Calculations on TlVOF4 (space group P4) with HSE06 yield a theoretical band gap of 3.81 eV.